Computed values

Within r²SCAN+rVV10, a free-standing (111) film of 5 cation layers cut from polar orthorhombic (Pca21) Hf0.5Zr0.5O2 (polar axis c, Hf and Zr in alternate planes, with 4 × (O replaced by 2 F) on each face per 45 Å² cell) (remark: not checked against measurements; the k-mesh can miss a band edge) is found to have an ionisation energy of the positively polarised face of 8.70 eV, an IE of the P⁻ face of 9.39 eV, an electron affinity (positive polarization face) of 4.56 eV, a P− surface electron affinity of 5.24 eV and a calculated band gap Eg (counting any surface states) of 4.15 eV. Within r²SCAN+rVV10, a free-standing (100) film of 2 cation layers cut from antipolar orthorhombic (Pbca) ZrO2 (indexed on a 10.1 × 5.3 × 5.1 Å cell, bare) (remark: not checked against measurements; the k-mesh can miss a band edge) is found to have a two-surface average ionization energy (IE) of 7.47 eV, a χ (mean of both faces) of 3.31 eV and a calculated band gap Eg (counting any surface states) of 4.16 eV.